* MgZnO2(Pmc21):W_Zn 12.5%, 2.6×10²¹ cm⁻³, ordered alloy, periodic array of neutral dopants, at the undoped r2SCAN lattice, site symmetry m, no spin-orbit coupling: HSE06 on r2SCAN geometries (remark: not checked against measurements; the host is distorted throughout the cell; another form is close in energy, and other methods may prefer it; the valence band edge is ill-defined) centroid of the second-lowest majority-spin W d band in the conduction band, measured from the valence band maximum 7.68 eV, lower band edge of the next-to-lowest majority-spin W d level inside the conduction band, above E_V 7.24 eV, top of the second-lowest spin-majority W d sub-band lying in the conduction band relative to the valence band maximum 8.29 eV, filling fraction of the second-lowest W d level in the conduction band for the majority spin 0.0 %, share on W of the second-lowest majority-spin W d level in the conduction band 37 %
* β-Si3N4(0001) with 6.0 NH2 and 6.0 NH per nm², reaction Hf-N-H* + TiCl4 → Hf-N-TiCl3* + HCl (next cycle's ligand exchange; following N-H* + HfCl4 → N-HfCl3* + HCl and then N-HfCl3* + NH3 → N-HfCl2(NH2)* + HCl and then N-HfCl2(NH2)* + NH3 → N-HfCl(NH2)2* + HCl and then N-HfCl(NH2)2* + NH3 → N-Hf(NH2)3* + HCl; the grafted Hf is bonded to one N and two NH2 of the surface), 1.50 nm² cell: r2SCAN+rVV10 (remark: this method missed its lab check on barriers; a higher saddle may lie on the way; a lower path may exist; the saddle covers only a later part of the step; the saddle covers only part of the step; the saddle may be that of another motion) E_b,rev referenced to the adsorbed products 0.83 eV
* zirconium disilicide (ZrSi2) in Cmcm, diffusion of interstitial C, in the fastest direction, along [001]: RPBE + harmonic transition-state theory on rescaled r2SCAN geometries and vibrations (remark: not checked against measurements; the barrier within one plane is at rougher settings; the barrier for three-dimensional diffusion is at rougher settings; one hop wasn't confirmed by a DFT saddle, so a barrier may be higher; most of the impurity would be trapped at vacancies, so a measured diffusivity would be lower) log10 of the diffusion coefficient in m²/s at 100 °C -20.7, log10 of the diffusion coefficient in m²/s at 400 °C -14.1, log10 of the diffusion coefficient in m²/s at 800 °C -11.1, apparent activation energy of the diffusion coefficient at 400 °C 1.08 eV, common logarithm of the diffusion frequency factor D₀ in m²/s at 400 °C -6.0
* clean cubic TaN(100) in a distorted geometry, surface N atom (bonded to 3 Ta, and to W of the adsorbate; 0.7 Å above the adsorbate-free surface's top heavy atom) beside intact adsorbed W(NtBu)2(NMe2)2, coverage 0.65 per nm²: r2SCAN on r2SCAN+rVV10 geometries (remark: the thin slab distorts; the surface is metastable, as it has a lower form; at best metastable, as a reacted form is lower; a bond of the surface opens) N Bader charge (ground state) -1.45 e, Bader charge of N with the core hole (hole charge included) -1.27 e
* titanium silicon carbide (Ti3SiC2) in P63/mmc, vanadium interstitial: optB86b-vdW on r2SCAN geometries V magnetic moment 0 Bohr magnetons
* Si–N bond-breaking step in the wet etching of SiCN (modeled by the Si(CH3)(NH2)2-NHSiH3 cluster) by aqueous HF with H3PO4, 3 further explicit waters, etchant at 1 mol/L, its parts already together, associative path: r2SCAN-D4/SMD//B3LYP-D4 (remark: this method missed its lab check) TS4 Gibbs energy ΔG referenced to the separate reactants at 25 °C (Si–N bond rupture) -73.0 kJ mol⁻¹, ΔG of the product complex vs. separated reactants (25 °C) -127.5 kJ mol⁻¹
* missing In atom near the Al2O3/InP(001) interface, In-terminated on the InP side, 3.5 Å into the InP from interface 1, the upper cation-terminated (001) face of InP against Al2O3, at a site bonded to 4 P, Fermi level at the VBM of InP, against tetragonal In: HISS (remark: one site in one model; the defect moves or rebonds away from this site; a hybrid's energy for a metal is a doubtful reference; not checked against measurements) E^f (q = +1) 1.45 eV, E^f (q = 0) 2.89 eV
* amorphous In-Ga-Zn-O (In:Ga:Zn = 1:1:2), O atom (bonded to 4 In; 3.26 Å from the defect) at interstitial H (charge +1; as a hydroxyl; nearest metals In at 2.7 Å, In at 2.8 Å, Zn at 2.9 Å, Zn at 2.9 Å and Ga at 3.1 Å): HSE06 on r2SCAN geometries (remark: such values missed their lab check; a learned potential made the glass) NQCC C_Q for ¹⁷O -3.76 MHz
* monoclinic hafnium oxide in P21/c, W_Hf-La_Hf complex, charge +2, spin 1/2, about C1 symmetry, nucleus: La with 7 O at 2.30 to 2.42 Å, part of the defect, 4.38 Å from the atom with the most spin: PBEsol on HSE06 geometries (remark: the isotropic part lacks core polarization) A_iso(¹³⁹La) 88.8 MHz, ¹³⁹La dipolar hyperfine term A_dip (A∥ = A_iso + 2A_dip) 43.2 MHz
* hydroxylated α-Al2O3 (0001) with a bridging OH density of 15.3 nm⁻², reaction O-AlMe(OiPr)* + O → O-Al(OiPr)(CH2)* + OH (hydrogen abstraction by a radical; following O-H* + AlMe2(OiPr) → O-AlMe(OiPr)* + CH4; the grafted Al is bonded to one O and one OH of the surface), 1.37 nm² cell: r2SCAN+rVV10 outward dipole moment change Δμ per cell after the reaction step, relative to the surface before it, excluding any gas-phase product -0.01 e Å
* 4H-silicon carbide, H_i-Va_Si complex, on the hexagonal site of Si, net spin 2 μB at charge -1 and 1 μB at charge -2, in a metastable form at charge -2: HISS (remark: the spin is unsure; the carrier changes its orbital on the way; such barriers missed their lab check, and real ones can be far lower) Marcus activation energy for electron capture by the defect in charge state -1 0.24 eV
* oxygen-vacancy–hydrogen complex near the interface of SiO2-capped polar GaN, 1.4 Å into the amorphous SiO2 from interface 2, the N face, (000-1), of GaN against SiO2: HSE06 hybrid DFT (remark: one site in one model; this method missed its lab check) 29Si isotropic hyperfine interaction at the main spin-bearing atom, charge state 0 -678.5 MHz
* an extra H atom in amorphous W4N, in one cell, at the most stable site, with nearby atoms W 1.88, W 1.94, W 1.96 Å away: r2SCAN meta-GGA (remark: a learned potential made the glass) H vib. freq. (lowest of 3, fixed host) 750 1/cm, frozen-host H vibrational frequency ν_2 (second of three in ascending order) 1132 1/cm, highest of the three normal-mode frequencies of hydrogen in a rigid host 1365 1/cm
* the aqueous cleavage of the Ga-O bond of GaCl2(H2O)-OGa(OH)2(H2O) (a cluster model of Ga2O3) by HCl, 3 further explicit waters, etchant at 1 mol/L, its parts already together, a path on which the metal first binds the new group: PBE0-D3(BJ)/SMD//B3LYP-D4 (remark: this method missed its lab check; the metal has fewer neighbors than in many solids, so may react far more easily than its film; the metal may hold too few waters; ωB97M-V's barriers on metals are below measured ones; forms with a further bridge, which can be much lower, were left out) ΔG‡(25 °C, largest rise from reactants or any earlier minimum) 42.2 kJ mol⁻¹, log₁₀(k_TST/s⁻¹) per bond (25 °C, [preassociated etchant] = 1 M) 5.4
* zircon-type ZrSiO4, B_i, in the lowest form on its migration path: r2SCAN meta-GGA (remark: a rival form or path lies close; not checked against measurements) trace of the relaxation volume tensor for q = -1, E_F at the VBM 14.1 Å³, relaxation volume ΔV_rel of the -1 charge state, Fermi energy at the conduction band edge 9.7 Å³
* O vacancy near the interface of HfO2/SiO2 on Si(001) (model 2), 0.3 Å into the amorphous HfO2 from interface 3, the second interface of SiO2 with HfO2, at a site bonded to 3 Hf: r2SCAN meta-GGA (remark: one site in one model; a metastable level in HSE06; the same calculation in HSE06 missed its lab check) +1/0 trap level above the silicon valence band edge 0.47 eV
* IrAl in Pm-3m, Sc on Ir's site: r2SCAN meta-GGA (remark: not checked against measurements; the ideal crystal is unstable in this method; may not be converged with the cell's size) heat of solution of scandium (references: bulk Sc and bulk Ir) 1.89 eV
* decomposition of surface-bound MoCl4 to surface-bound MoCl3 and Cl on Mo(110) with 3.6 coadsorbed C2H5 per nm², 1.12 nm² cell: rev-vdW-DF2 (remark: this method missed its lab check on clean surfaces' barriers; it may split as it lands; further bonds break past the saddle) intrinsic activation energy of the surface step, from the adsorbed reactant 0.21 eV
* SiO2 (amorphous, densified), reaction Si-O + NH3 → Si-NH2 + H-O of one molecule with one Si-O bond, at one 1.63 Å bond picked for a low product, with the attacked Si bonded to 4 O, and the leaving O to 2 Si at an angle of 138° to the bond, at the transition state: r2SCAN+rVV10 (remark: the glass is a bond-switching model) ν_imag (rest of the glass frozen) 92 1/cm, distance between the attacked Si and the leaving O 3.05 Å, distance from the molecule-derived N to the attacked Si site 1.79 Å, distance between the attacking molecule's nitrogen and the transferring hydrogen 1.05 Å, separation between the departing oxygen and the hydrogen being transferred 1.86 Å
* ferroelectric lithium niobate, Fe_i, in the growth that favours it most, with chemical potentials relative to the elements of 0 eV for Fe: r2SCAN with HSE06 band edges (remark: a lower state may be missing; the guest may have taken a host atom's site; not checked against measurements) formation energy (charge +5, Fermi level at VBM) -12.27 eV, formation energy (charge +3, Fermi level at VBM) -9.28 eV, formation energy (charge +2, Fermi level at VBM) -5.99 eV, formation energy (charge +1, Fermi level at VBM) -1.82 eV, formation energy with the Fermi level at midgap -1.73 eV
* ordered In0.25Al0.75As in P-43m, Ca_Al, an ordered alloy: r2SCAN meta-GGA number of unpaired spins in charge state 0 1, number of unpaired spins in charge state -1 0.0
* amorphous Ga-Zn-O with Ga:Zn = 2:1, Ga atom (neighbours O at 1.80, 1.85, 1.88 and 1.93 Å; nearest metal Ga at 2.76 Å; 2.39 Å from the defect) at an O vacancy (charge +2; the missing O was bonded to 2 Ga and 1 Zn; nearest metals Ga at 2.0 Å, Ga at 2.4 Å, Zn at 2.9 Å, Ga at 3.0 Å and Zn at 3.7 Å): LAK on r2SCAN geometries (remark: such values missed their lab check; a learned potential made the glass; includes a lasting rearrangement of the glass) C_Q (e²qQ/h) of ⁷¹Ga -17.1 MHz, electric-field-gradient (EFG) asymmetry η 0.85
* amorphous In-Ga-Zn-O (In:Ga:Zn = 1:4:1), In atom (bonded to 5 O; 3.36 Å from the defect) at interstitial H (charge -1; as a hydroxyl; nearest metals Zn at 2.4 Å, Ga at 2.5 Å, Zn at 2.6 Å, Ga at 2.6 Å and In at 3.1 Å): r2SCAN meta-GGA (remark: not checked against measurements; a learned potential made the glass; metals trap two of the electrons, and in HSE06 such forms are almost never as stable as charge +1; includes a lasting rearrangement of the glass; without the cell's charged background, about 0.2 eV higher per unit of positive charge; with the core hole its sign may differ) initial-state In 1s binding energy relative to the average for indium in the defect-free film -0.41 eV, initial-state In 1s core-level binding energy shift relative to the same atom in the defect-free structure -0.05 eV
* MoSi2 (C11b) (211) twin boundary with Mn on Mo sites, one solute atom per 0.85 nm²: r2SCAN meta-GGA (remark: not checked against measurements) energy change on moving the solute from a substitutional site in bulk MoSi2 to the most stable segregation site -0.51 eV